Q: What does GW (G0W0 from PBE) give for Hg2Te3Zn [#5] (ε_biax = +2% in the (001) plane)?
A: The calculated band gap Eg is 1.3 eV.

Q: What does r2SCAN+rVV10 give for N4NbTaZr2 [#25] ((001)-plane biaxial strain: +2%, cell clamped out of plane)?
A: The calculated band gap Eg is 0.0 eV.

Task: estimate the DFT-LDA result for S2Zr [#29] (pressurized to 7.5 GPa).
Answer: calculated band gap Eg 0.7 eV
As measured, S2Zr (C6, P-3m1) at ambient pressure has a band gap of 1.68 eV (indirect).

Task: estimate the HSE06@PBE result for FK3Te [#221] ((001)-plane biaxial strain: +2.4%, cell clamped out of plane).
Answer: calculated band gap Eg 3.1 eV

Task: estimate the GGA-PBE result for an ultrathin sheet of Bi3SbSe3Te3.
Answer: calculated band gap Eg 0.5 eV

Task: estimate the HSE result for Cl3La2Mn2N3 [#187].
Answer: calculated band gap Eg 0.0 eV

Q: What does r2SCAN+D4 give for In4Ga4SSe7 [P3m1]?
A: The calculated band gap Eg is 1.0 eV.

Task: estimate the HSE06@PBE result for Rb12IClBr10 [C2/m] (at 3 GPa).
Answer: calculated band gap Eg 5.2 eV